Calculations on a neutral Cu-on-Ti antisite (8-fold site) in CuCo4Ti3 (R-3m) (32-atom supercell, referenced to the pure elements) with mBEEF (remark: doubtful: it includes the strain energy of another functional's geometry) yield a ΔE_f of 1.05 eV.
With r²SCAN, we obtain for Sc8Ir2Cu3AuIn2 (Pm) a cell volume per atom of 18.5 Å³/atom.
Calculations on a (110) slab of Zr6N5 (C2/m) (13.9 Å thick) with vdW-DF-C09 (remark: doubtful: it includes the strain energy of another functional's geometry) yield a surface energy per unit area of 2.80 J/m2.
With LDA, we obtain for WLi3O3F3 (R3) a ΔE_f of -2.94 eV atom⁻¹.
Calculations on W6CoNi3Al6 (P-6) with SOGGA yield a mean density of states in a window of roughly ±0.4 eV centred on E_F of 0.815 states/eV per atom.
With DD-r²SCANH, we obtain for Mg substituting for Al (site 2 of 3) in InAl6N7 (Imm2) (8.33% Mg) a calculated maximum gap around the Fermi energy of 2.904 eV, a calculated E_LUMO − E_HOMO of 0.000 eV, a total spin magnetic moment of the cell of 1 Bohr magnetons and a highest spin moment of any atom of 0.326 Bohr magnetons.
Calculations on a (11-20) slab of β-strontium carbodiimide (R-3m) (7.9 Å thick) with SG4 yield a valence band maximum below the vacuum level of 3.97 eV.
Calculations on In4AlP4Sb (Imm2) with PET-OMat-S (machine-learned potential) yield a lowest zone-centre optic mode frequency (negative when imaginary) of 35.65 cm-1.
Calculations on Mg8N4HF3 (R-3m) with PBEsol yield a median of the energy distribution of optical transitions of 7.011 eV.
Calculations on the (100) surface of RuZn3 (I4/mmm) (5.6 Å film) with PBEsol yield a work function φ of 4.59 eV.
Calculations on the neutral vanadium vacancy in V2Te3 (R-3c) (30-atom supercell, Te-rich conditions) with PBEsol yield a ΔE_f of 0.10 eV.
Measurements on Be2Ru (phase not stated) find a band gap of 0 eV (a metal, no gap). Calculations on Be2Ru (P63/mmc) with HSE06 yield a calculated band gap of 0.00 eV.
Calculations on a (11-20) slab of ZnNiPdBa (R3m) (8.6 Å thick) with r²SCAN+rVV10 yield a work function φ of 3.06 eV.
Calculations on a neutral Sn-on-Hf antisite in SnHfS2Te2 (P-3m1) (24-atom supercell, referenced to the pure elements) with LDA (remark: doubtful: it includes the strain energy of another functional's geometry) yield a ΔE_f of 2.91 eV.
Calculations on the neutral Ni vacancy in Al2Cu2NiRhHf2 (P-4m2) (supercell of 32 atoms) with r²SCAN yield a mean radial displacement of the defect's first coordination shell (positive outward) of -0.019 angstrom and a greatest distance moved by any host atom of 0.088 angstrom.
Calculations on a neutral native Ga interstitial in GaHg2AgSe4 (I-42m) (supercell of 32 atoms) with WC yield a calculated maximum gap around the Fermi energy of 0.270 eV and a calculated E_LUMO − E_HOMO of 0.000 eV.